Calculated properties

Crystal & Symmetry & Theory & Result \\
\hline
AuAlSn & C2/m, #12 & r2SCAN & interband ε2 (3 eV) 12; interband ε2 (5 eV) 3.5 \\
BaIr2B2 & I4/mmm & r2SCAN & interband ε2 (0.5 eV) 19; interband ε2 (0.75 eV) 12; interband ε2 (1 eV) 8.9; interband ε2 (1.25 eV) 7.6; interband ε2 (1.5 eV) 10; interband ε2 (2 eV) 8.8 \\
CuAu6Sn & C2/m & r2SCAN & interband ε2 (3 eV) 8.8; interband ε2 (5 eV) 5.3 \\
NbPtGa₂ & P4/mmm, #123 & r2SCAN & interband ε2 (3 eV) 15; interband ε2 (5 eV) 14 \\
Mg₄AuSn₃ & P4/mmm, #123 & r2SCAN & interband ε2 (3 eV) 8.2; interband ε2 (5 eV) 3.0 \\
K3MnRe2O9 & P-3m1 & r2SCAN+U & interband ε2 (0.5 eV) 2.0; interband ε2 (0.75 eV) 1.6; interband ε2 (1 eV) 3.7; interband ε2 (1.25 eV) 2.3; interband ε2 (1.5 eV) 1.0; interband ε2 (2 eV) 0.45 \\
Ta₆MoCr & I4/mmm, #139 & r2SCAN & interband ε2 (0.5 eV) 74; interband ε2 (0.75 eV) 31; interband ε2 (1 eV) 22; interband ε2 (1.25 eV) 20; interband ε2 (1.5 eV) 20; interband ε2 (2 eV) 17 \\
Y₆RuS₄ & Cmcm, #63 & r2SCAN & interband ε2 (0.5 eV) 67; interband ε2 (0.75 eV) 51; interband ε2 (1 eV) 36; interband ε2 (1.25 eV) 21; interband ε2 (1.5 eV) 12; interband ε2 (2 eV) 8.9 \\